Mg$_{6}$SeS$_{5}$ (space group C2/m)
functional: DFT-r2SCAN
distance between the nearest magnesium and sulfur atoms: 2.57 Å
distance between the nearest magnesium and selenium atoms: 2.68 Å

(001)-oriented ZrSi$_{2}$ surface (space group Cmcm), top layer half a plane of ZrSi$_{2}$, then ZrSi$_{2}$
functional: DFT-r2SCAN
workfunction: 4.5 eV
measured: ZrSi2 (Cmcm): work function 3.95 eV

Sr4SbAsO (space group I4mm), Sb vacancy, in the growth that favours it most
functional: r2SCAN+rVV10 with HSE06 band edges
formation energy with the Fermi level at midgap: 0.26 eV

orthorhombic Sb2Se3 (space group Pnma), interstitial Sb
functional: DFT-HSE06
(+3/+1) thermodynamic transition level above the valence band edge: 0.64 eV
(+3/+1) thermodynamic transition level below the conduction band edge: 0.81 eV
(+1/-1) thermodynamic transition level above the valence band edge: 1.11 eV
(+1/-1) thermodynamic transition level below the conduction band edge: 0.34 eV